First-principles data

[r2SCAN ΔSCF on r2SCAN+rVV10 geometries] bare monoclinic HfO2(-111), surface O atom (bonded to O and 2 Hf; 1.5 Å below the adsorbate-free surface's top heavy atom; one of 2 alike) beside reacted XeF2 (split into Xe (on Hf) and 2 × F (on Hf)), coverage 0.76 per nm² (remark: its lab check passed, but had no case like this; other products may be lower; less sure, as electrons probably drifted into a level that the hole pulls down): core-level O 1s binding energy (from the vacuum level of the adsorbate-free surface, calibrated to one measured line) = 537.25 eV, core-level O 1s binding-energy shift (relative to the substrate's own line) = 1.77 eV, final-state (screening) part of the O 1s shift (relative to the substrate's own line) = 0.20 eV
[rev-vdW-DF2] the reaction O2* → 2 O* on Sc/Si-terminated ScSi(010) (axes c < a < b) (remark: not checked against measurements; the program warned about an electronic state): reaction energy (each species adsorbed separately) = -3.97 eV
[ωB97M-V//ωB97X-D3(BJ)] gaseous SnH2(thf), name: dihydrido(tetrahydrofuran)tin: Sn 5p share of the orbital emptied by vertical ionization = 56 %, Sn 5s share of the orbital emptied by vertical ionization = 22 %, H 1s share of the orbital emptied by vertical ionization = 19 %, root-mean-square radius of the orbital emptied by vertical ionization = 1.8 Å
[a collision-limit estimate on PBE0-D3(BJ)] gas-phase reaction GaH3(thf) → GaH3 + THF, thf: tetrahydrofuran (remark: not checked against measurements): log10 of an upper bound on the high-pressure rate constant in s⁻¹ (200 °C) = 9.4, log10 of an upper bound on the high-pressure rate constant in s⁻¹ (300 °C) = 10.7, log10 of an upper bound on the high-pressure rate constant in s⁻¹ (400 °C) = 11.5
[harmonic transition-state theory on RPBE//rev-vdW-DF2] cyclo[CCHCHCHCH]* → CHCHCHCCH* on the Si-terminated (111) slab of NiSi2: log10 of the forward rate constant in s⁻¹ (200 °C) = -7.4, log10 of the forward rate constant in s⁻¹ (300 °C) = -3.7, log10 of the forward rate constant in s⁻¹ (400 °C) = -1.2, log10 of the backward rate constant in s⁻¹ (300 °C) = 3.4
[HSE06-D3(BJ)//r2SCAN+rVV10] a-SiO2 with a surface OH coverage of 4.1 per nm², dicarbonyl(cyclopentadienyl)cobalt adsorbed, 1.45 nm² supercell (remark: not checked against measurements; one patch of a glass that a learned potential made; the slab has a lower form): molecular adsorption energy (negative if bound) = -0.95 eV
[DFT (r2SCAN)] absorbed moisture (a single H2O, molecular or as two -OH groups) in amorphous indium-gallium-zinc oxide with a metal atom ratio of 3:1:1, at a site beside a void where it rests at charge 0 as two hydroxyls, with O bonded to In at 2.18 Å, In at 2.25 Å, In at 2.27 Å, and O bonded to In at 2.20 Å, In at 2.21 Å (remark: a learned potential made the glass; not checked against measurements, and a related check on crystals missed; one site in one model): energy as two hydroxyls less that as the whole molecule = -0.31 eV
[binary-encounter-Bethe (BEB) theory on Hartree-Fock orbitals with an ωB97M-V threshold] gaseous TiCl2(OH)2, name: dichlorodihydroxotitanium (remark: not checked against measurements; Hartree-Fock's electronic state may differ from DFT's): total electron-impact ionization cross section at 100 eV = 12.1 Å², total electron-impact ionization cross section at 200 eV = 9.91 Å², total electron-impact ionization cross section at 500 eV = 5.98 Å², total electron-impact ionization cross section at 1000 eV = 3.67 Å²
[DFT (r2SCAN)] diamond cubic Si, pair made of gold on a lattice site and antimony on a lattice site, spin-polarized, total moment 1 μB at charge state +1 and 2 μB at charge state 0 (remark: the spin is unsure; such values missed their lab check): emission width at 0 K (electron capture at charge +1) = 0.09 eV
[r2SCAN+SOC + Boltzmann transport with a constant relaxation time] Sr3In11 (space group Immm), r2SCAN structure, axes a < b < c (remark: the same calculation in r2SCAN missed its lab check on Hall coefficients for a constant mean free path; a component's sign depends on the scattering that is assumed): ordinary weak-field Hall coefficient at 295 K (negative if electron-like) (field along a) = 4.86 ×10⁻¹⁰ m³/C, ordinary weak-field Hall coefficient at 295 K (negative if electron-like) (field along b) = 6.17 ×10⁻¹⁰ m³/C, ordinary weak-field Hall coefficient at 295 K (negative if electron-like) (field along c) = 1.33 ×10⁻¹⁰ m³/C, ordinary weak-field Hall coefficient at 295 K (negative if electron-like) (averaged over directions) = 4.12 ×10⁻¹⁰ m³/C
[transition-state theory on r2SCAN+rVV10] β-Si3N4(0001) with 6.0 OH/nm² and 6.0 NH/nm², reaction N-H* + Ru(dmpd)2 → N-Ru(dmpd)* + Hdmpd (Ru(dmpd)2 = bis(2,4-dimethylpentadienyl)ruthenium), surface cell area 1.50 nm², p = 10 Pa (remark: this method missed its lab check on sticking probabilities; a higher saddle may lie on the way; the slab has a lower form; with estimated vibrations): log10 of the net rate per site in s⁻¹, ignoring competing reactions (150 °C) = -19.0, log10 of the net rate per site in s⁻¹, ignoring competing reactions (250 °C) = -15.6, log10 of the net rate per site in s⁻¹, ignoring competing reactions (350 °C) = -13.2, log10 of the net rate per site in s⁻¹, ignoring competing reactions (450 °C) = -11.5
[RPBE//rev-vdW-DF2] H loss from CH3CH2CH2* to give CH3CHCH2* and H* on the Si-terminated (10-11) facet of hexagonal-phase MoSi2 (remark: not checked against measurements): reaction energy (each species adsorbed separately) = -0.05 eV
[HSE06 on r2SCAN+rVV10 geometries] AlN in the flat-layer P6_3/mmc-type hexagonal structure (planarity imposed), 16.7% of cation sites occupied by Lu, lattice-matched in plane to wurtzite (0001), biaxially strained by 0%, one SQS supercell (Al40Lu8N48) (remark: not checked against measurements): highest filled level relative to the wurtzite film's (aligned at the anions) = 1.46 eV, lowest empty level relative to the wurtzite film's (aligned at the anions) = -0.11 eV
[harmonic transition-state theory on RPBE//rev-vdW-DF2] bond scission of adsorbed MoOCl3 that gives MoOCl2* and Cl* on molybdenum (110) (remark: it probably has a faster way to split): log10 of the forward rate constant in s⁻¹ (200 °C) = 10.6, log10 of the forward rate constant in s⁻¹ (300 °C) = 10.9, log10 of the forward rate constant in s⁻¹ (400 °C) = 11.1, log10 of the backward rate constant in s⁻¹ (300 °C, per site at unit coverages) = 5.9, log10 of the reaction probability per collision from the gas (300 °C) = 0.0
[DFT (r2SCAN)] 4H-SiC (space group P63mc), pair made of a substitutional oxygen impurity at the carbon site and a substitutional oxygen impurity at the carbon site, 4H polytype, charge 0, C1 symmetry, atom: the defect's O with the shorter distance to its nearest Si, with 2 Si as neighbours: bond angle Si-O-Si = 127 degrees
[PBEsol on r2SCAN+rVV10 geometries] a free-standing (101) film of 6 cation layers cut from rutile (P42/mnm) TiO2, at +2% biaxial strain, bare (remark: not checked against measurements): surface energy (mean of both faces, relative to the equally strained crystal) = 1.08 J/m2, magnitude of the difference between its faces' vacuum levels = 0.01 eV
[r2SCAN+rVV10] a free-standing (100) film of 3 cation layers cut from polar orthorhombic (Pca21) Hf0.5Zr0.5O2, polar axis c, Hf and Zr in alternate planes, bare, faces named by its polarization as cut (remark: not checked against measurements; the film left that phase as it relaxed, and what it became depends on the search): mean bond length of O bound to 2 cations (at the polarization's positive face) = 2.01 Å, mean Bader charge of O bound to 2 cations (at the polarization's positive face) = -1.27 e, mean bond length of O bound to 3 cations (at the polarization's positive face) = 2.08 Å, mean Bader charge of O bound to 3 cations (at the polarization's positive face) = -1.30 e, mean bond length of O bound to 4 cations (at the polarization's positive face) = 2.24 Å, mean Bader charge of O bound to 4 cations (at the polarization's positive face) = -1.34 e
[DFT (r2SCAN)] InGaZnO4 in a low-density amorphous state at 4.75 g/cm³, O atom (bonded to 3 In and 1 Ga; 3.37 Å from the defect) at an O vacancy holding one H (charge -1; as H on metal; the missing O was bonded to 2 In and 1 Zn; nearest metals In at 1.4 Å, In at 2.4 Å, Zn at 2.6 Å, Ga at 3.1 Å and In at 3.7 Å) (remark: not checked against measurements; a learned potential made the glass; metals trap two of the electrons, and in HSE06 such forms are almost never as stable as charge +1; without the cell's charged background, about 0.2 eV higher per unit of positive charge; with the core hole its sign may differ): initial-state O 1s binding-energy shift (relative to its element's mean in the defect-free film) = -0.41 eV, initial-state O 1s binding-energy shift (relative to the same atom without the defect) = -0.08 eV
[r2SCAN+rVV10] hydroxylated monoclinic ZrO2(-111), with 2.3 terminal OH, 2.3 bridging OH and 2.3 H2O per nm², band of the O-H stretch of hydrogen-bonded OH2 bonded to Zr (3 modes per cell), 1.3 nm² cell (remark: not checked against measurements): infrared intensity (per cell, field normal to the surface) = 17 km/mol
[DFT (LDA)] Pca2₁ Hf0.5Zr0.5O2 with 6.25% Sc on cation sites, compensated by vacancies on 1.56% of O sites, (111) film with εxx = εyy = 0% in the film plane, one Hf15Zr15Sc2O63 SQS supercell, all polar units switched together via the tetragonal phase (remark: the same calculation in r2SCAN+rVV10 missed its lab check; real films switch at far lower fields): intrinsic coercive field from the path's steepest slope (forward) = 11.1 MV/cm, intrinsic coercive field from the path's steepest slope (backward) = 10.8 MV/cm
[optB88-vdW//rev-vdW-DF2] the reaction cyclo[CH(SiCl2)CHCHCHCH]* → cyclo[CH(SiCl)CHCHCHCH]* + Cl* on Si-terminated PtSi(011) (axes b < a < c) (remark: not checked against measurements): reaction energy (each species adsorbed separately) = -0.17 eV
[LC-ωPBE-D3(BJ)/SMD//B3LYP-D4 with no outer waters] aqueous half-reaction [RuO4] + H2O + H⁺ + e⁻ ⇌ [RuO3(OH)(H2O)] (remark: the same calculation in ωB97M-V/SMD missed its lab check; the method's mean absolute error on like measurements is 0.44 V): standard reduction potential vs SHE = 1.16 V
[DFT (r2SCAN)] Ti substituting for Zn, with H added, near the a-Al2O3/a-InGaZn4O7 interface, 2.3 Å into the a-InGaZn4O7 from interface 1 (remark: one site in one model; shallow levels aren't counted; includes a wider rearrangement of the stack): stable charge across the gap of amorphous InGaZn4O7 = 3 e
[ωB97M-V/SMD//B3LYP-D4] the second transition state in the aqueous cleavage of the B-N bond of B(NH2)(OH)-NHB(NH2)2 (a cluster model of boron nitride) by HF with H3O⁺, 3 further explicit waters, etchant at 1 mol/L, its parts already together, associative path; at this point: 3 H transfers: B-N Wiberg bond order (bond to the leaving group) = 0.81, intrinsic atomic orbital charge on the central B = 0.90 e, intrinsic atomic orbital charge on the leaving N = -0.88 e
[DFT (r2SCAN)] Ru (space group P63/mmc), chlorine in an interstitial position, at 1 bar Cl2, assuming no compound formation (remark: not checked against measurements; the small cell strains the interstitial, raising its energy): log10 of the solubility in Cl atoms per host atom (100 °C) = -97.6, log10 of the solubility in Cl atoms per host atom (400 °C) = -56.3, log10 of the solubility in Cl atoms per host atom (800 °C) = -37.1
[DFT-PBEsol] Fe3C-type Pd3Si, geometry optimized at the r²SCAN level, axis convention c < a < b: ballistic conductance per area (across the (001) plane) = 0.216 ×10¹⁵ S/m², ballistic conductance per area (across the (100) plane) = 0.231 ×10¹⁵ S/m², ballistic conductance per area (across the (010) plane) = 0.261 ×10¹⁵ S/m², ballistic conductance per area (across the (110) plane) = 0.248 ×10¹⁵ S/m², ballistic conductance per area (across the (101) plane) = 0.236 ×10¹⁵ S/m², ballistic conductance per area (across the (011) plane) = 0.236 ×10¹⁵ S/m²
[scalar-relativistic r2SCAN] neutral He atom interacting with a neutral Pt atom in vacuum, energy: CM frame, scattering: classical, potential: repulsive part, state: lowest found (remark: not checked against measurements): momentum-transfer cross section (at 100 eV) = 1.66 Å², momentum-transfer cross section (at 300 eV) = 0.908 Å², momentum-transfer cross section (at 1000 eV) = 0.401 Å², momentum-transfer cross section (at 3000 eV) = 0.161 Å²
[HSE06-D3(BJ)//r2SCAN+rVV10] a-Al2O3 with a surface OH coverage of 7.2 per nm², reaction [C2H5S]* + Mo(CO)6 → [C2H5S]Mo(CO)5* + CO at a full inhibitor layer of ethanethiol (bound by EtSH + OH* → C2H5S* + H2O; 4.5 per nm²), 1.11 nm² supercell (remark: not checked against measurements; one patch of a glass that a learned potential made; the slab has a lower form): transition-state energy (relative to the separated reactants) = 0.69 eV, activation barrier (from the adsorbed state) = 1.23 eV, reaction energy (from the separated reactants to the adsorbed products) = 0.16 eV, reaction energy (from the separated reactants to the separated products) = 0.17 eV
[r2SCAN-D4/SMD//B3LYP-D4] the aqueous cleavage of the Si-O bond of Si(OH)2-O in the ring Si(OH)2O(SiH2O) (a cluster model of strained SiO2) by HF, 3 further explicit waters, etchant at 1 mol/L, associative path (remark: this method missed its lab check): Gibbs energy of the reactant complex relative to the separated reactants (25 °C) = 12.7 kJ/mol, Gibbs energy of the first transition state relative to the separated reactants (Si-F forms, 25 °C) = 23.8 kJ/mol, Gibbs energy of the intermediate relative to the separated reactants (adduct, 25 °C) = -26.3 kJ/mol, Gibbs energy of the product complex relative to the separated reactants (25 °C) = -106.2 kJ/mol
[transition-state theory on rev-vdW-DF2//r2SCAN+rVV10] TiN(111), with a full layer of O in the places of the next N, and H on one O in three, carrying the product of O-H* + MoO2Cl2 → O-MoO2Cl* + HCl, reaction MoO2Cl* + H2 → (MoO2Cl·H2)* (with its H-H bond parted), surface cell area 0.93 nm², p = 10 Pa (remark: not checked against measurements; includes a surface proton's move; other bonds change too; with estimated vibrations): log10 of the rate constant of the reaction from the adsorbed state in s⁻¹ (250 °C) = -7.2
[DFT (r2SCAN)] wurtzite GaN (space group P63mc), substitutional sodium impurity at the gallium site, q = -2: Bader charge of N (mean over 4 atoms 2.2 Å from the defect's centre) = -1.65 e, Bader charge of Ga (mean over 11 atoms 3.2 Å from the defect's centre) = 1.61 e
[r2SCAN-D4//ωB97X-D3(BJ)] the gas-phase dissociative electron attachment e⁻ + HfCl3Br → HfCl2Br⁻ + Cl (remark: not checked against measurements): thermochemical threshold energy at 0 K = 4.13 eV